Computed values

Calculations on calcium scandate (100) on Al₄SiC₄(101̄0) with r2SCAN+rVV10 with HSE06 band edges yield a band offset VBM(CaSc₂O₄) − VBM(Al₄SiC₄) of -2.45 eV and a band offset CBM(CaSc₂O₄) − CBM(Al₄SiC₄) of 0.815 eV.

Calculations on P42/mnm RuO2(100) on Pnma SrTa2O6(100) with r2SCAN+rVV10 (remark: this method failed a lab check: work of separation) yield a work of separation of 1.47 J/m2.

With r2SCAN+rVV10, we obtain for tetragonal InGaTeO₆ [P4₂nm, no. 102] a ρ of 6.69 g/cm3, an energy relative to the most stable decomposition products of 37 meV per atom and an atomisation energy per atom of 4.47 eV per atom.

Calculations on the titanium(101̄0)/silver metasilicate (011) interface with r2SCAN+rVV10 yield a shortest distance across the interface of 1.93 Å and an interfacial dipole of 0.172 eV.

With r2SCAN+rVV10, we obtain for the LaZn(100)/strontium stannate (101) interface, lattice match 2 a shortest distance across the interface of 2.01 Å and an interfacial dipole of 0.513 eV.

Calculations on Cd₂SeTe(001) covered by indium with r2SCAN with HSE06 band edges (remark: this method failed a lab check: a barrier's change between two contacts on one III–V crystal; this method failed a lab check: a barrier's change between two nitrides or other such compounds on Si or Ge) yield an E_c − E_F at the interface of -0.124 eV and an E_F − E_v at the interface of 1.22 eV.

Calculations on sodium iodide (100) on Bi₁₂GeO₂₀(100) with r2SCAN+rVV10 with HSE06 band edges yield a band offset VBM(NaI) − VBM(Bi₁₂GeO₂₀) of 1.02 eV and a band offset CBM(NaI) − CBM(Bi₁₂GeO₂₀) of 2.12 eV.

With r2SCAN+rVV10, we obtain for Cmcm CaAg(010) on Fm-3m LiF(100) a shortest distance across the interface of 2.52 Å and an interfacial dipole of 1.66 eV.

With r2SCAN+rVV10, we obtain for Pnma NiGe(001) on Pmc21 AlGaN2(100) [wurtzite (11-20)] (remark: this method failed a lab check: work of separation) a work of separation of 2.03 J/m2.

With r2SCAN+rVV10, we obtain for the rhombohedral alumina(011̄2)/tantalum pentoxide (110) interface a work of separation of 1.36 J/m2, a shortest distance across the interface of 1.87 Å and an interfacial dipole of -0.392 eV.

With r2SCAN+rVV10 with HSE06 band edges, we obtain for bismuth selenide (0001) on hexagonal cadmium sulfide (0001)A a band offset VBM(Bi₂Se₃) − VBM(CdS) of -0.193 eV and a band offset CBM(Bi₂Se₃) − CBM(CdS) of -2.16 eV.

With r2SCAN+rVV10, we obtain for the strontium oxide (100)/La₃TaO₇(001) interface a work of separation of 1.73 J/m2 and a shortest distance across the interface of 2.03 Å.

With HSE06 + SOC, we obtain for Cd₀.₆₈₇₅Zn₀.₃₁₂₅Se/Cd₀.₃₇₅Mg₀.₆₂₅S₀.₄₃₇₅Se₀.₅₆₂₅, (001) orientation, at the in-plane lattice constant of InP a band offset CBM(Cd₀.₃₇₅Mg₀.₆₂₅S₀.₄₃₇₅Se₀.₅₆₂₅) − CBM(Zn₀.₃₁₂₅Cd₀.₆₈₇₅Se) of 0.567 eV, a band offset VBM(Zn₀.₃₁₂₅Cd₀.₆₈₇₅Se) − VBM(Cd₀.₃₇₅Mg₀.₆₂₅S₀.₄₃₇₅Se₀.₅₆₂₅) of 0.720 eV, a theoretical E_g(Cd0.6875Zn0.3125Se) of 1.56 eV and a theoretical E_g(Cd₀.₃₇₅Mg₀.₆₂₅S₀.₄₃₇₅Se₀.₅₆₂₅) of 2.84 eV.

With r2SCAN+rVV10 with HSE06 band edges, we obtain for potassium sulfide (110) on gold(I) bromide (001) a band offset VBM(K₂S) − VBM(AuBr) of 0.380 eV and a band offset CBM(K₂S) − CBM(AuBr) of 1.23 eV.

Calculations on the CsAgO(110)/bismuth dioxide (100) interface with r2SCAN+rVV10 yield a work of separation of 0.636 J/m2, a shortest distance across the interface of 2.22 Å and an interfacial dipole of -1.25 eV.

Calculations on the trigonal NaCuSi₃S₇(101̄1) surface [P3₁, no. 144] with DFT-r2SCAN yield a surface energy σ of 0.40 J/m2.

With r2SCAN+rVV10 with HSE06 band edges, we obtain for V(110) on YOF(0001) (rhombohedral oxyfluoride structure) an E_c − E_F at the interface of 2.35 eV.

With r2SCAN+rVV10 with HSE06 band edges, we obtain for monolayer MoSSe (S side down) on TaC(100) (remark: this method failed a lab check: a barrier's change between two contacts, against spectra) an E_c − E_F at the interface of 0.170 eV and an E_F − E_v at the interface of 1.78 eV.

Calculations on Al₀.₅₆₂₅In₀.₄₃₇₅As/Ga₀.₆₈₇₅In₀.₃₁₂₅Sb, (110) orientation, at the in-plane lattice constant of In₀.₈₇₅Al₀.₁₂₅As with HSE06 + SOC yield a band offset CBM(In₀.₃₁₂₅Ga₀.₆₈₇₅Sb) − CBM(In₀.₄₃₇₅Al₀.₅₆₂₅As) of 0.353 eV and a theoretical E_g(Al0.5625In0.4375As) of 1.03 eV.

Calculations on potassium zinc fluoride (100) on strontium titanate (100) with r2SCAN+rVV10 with HSE06 band edges yield a band offset VBM(KZnF₃) − VBM(SrTiO₃) of -1.96 eV and a band offset CBM(KZnF₃) − CBM(SrTiO₃) of 1.08 eV.

With r2SCAN+rVV10, we obtain for the HgCdTe₂(100) [zincblende (110)]/iridium triphosphide (110) interface a work of separation of 1.02 J/m2 and a shortest distance across the interface of 2.50 Å.

With HSE06 + SOC, we obtain for Ge0.875Sn0.125/Si0.1875Ge0.71875Sn0.09375 on Si0.59Ge0.41(001) a band offset VBM(Ge₀.₈₇₅Sn₀.₁₂₅) − VBM(Si₀.₁₈₇₅Ge₀.₇₁₈₇₅Sn₀.₀₉₃₇₅) of 0.238 eV and a theoretical E_g(Si₀.₁₈₇₅Ge₀.₇₁₈₇₅Sn₀.₀₉₃₇₅) of 0.486 eV.

Calculations on Hf5Al4 [P63/mcm] with DFT-r2SCAN yield a bulk elastic modulus of 117 GPa.

Calculations on magnesium sulfide (100) on lanthanum zirconate (110) with r2SCAN+rVV10 with HSE06 band edges yield a band offset VBM(MgS) − VBM(La₂Zr₂O₇) of 1.91 eV and a band offset CBM(MgS) − CBM(La₂Zr₂O₇) of 0.199 eV.

With r2SCAN+rVV10 with HSE06 band edges, we obtain for scandium oxysulfide (0001) on germanium(111) a band offset VBM(Sc₂O₂S) − VBM(Ge) of -2.17 eV and a band offset CBM(Sc₂O₂S) − CBM(Ge) of 0.398 eV.

With r2SCAN+rVV10, we obtain for Fm-3m Cu(111) on R-3m Sb(0001) a work of separation of 1.41 J/m2, a shortest distance across the interface of 2.67 Å and a contact potential difference Φ(Cu) − Φ(Sb) of 0.712 eV.

Calculations on the body-centered cubic tungsten(100)/lithium fluoride (100) interface with r2SCAN+rVV10 (remark: this method failed a lab check: work of separation) yield a work of separation of 0.444 J/m2.

Calculations on P-6m2 MoP(0001) on P63mc AlN(11-20), fit 2 with r2SCAN+rVV10 yield a shortest distance across the interface of 2.23 Å and an interfacial dipole of 0.468 eV.

With r2SCAN+rVV10 with HSE06 band edges, we obtain for zinc chloride (010) on SrMg₂As₂(101̄1) a band offset VBM(ZnCl₂) − VBM(SrMg₂As₂) of -3.13 eV and a band offset CBM(ZnCl₂) − CBM(SrMg₂As₂) of 0.581 eV.

Calculations on the potassium magnesium fluoride (100)/cubic carbon(100) interface, lattice match 2 with r2SCAN+rVV10 yield a shortest distance across the interface of 1.39 Å.

Calculations on the lead fluoride (111)/manganese telluride (0001) interface with r2SCAN+rVV10 yield a work of separation of 0.515 J/m2, a shortest distance across the interface of 2.05 Å and an interfacial dipole of -1.93 eV.

Calculations on Ia-3 In2O3(110) on Fm-3m HfO2(110) with r2SCAN+rVV10 with HSE06 band edges yield a band offset VBM(In₂O₃) − VBM(HfO₂) of -0.626 eV and a band offset CBM(In₂O₃) − CBM(HfO₂) of -3.45 eV.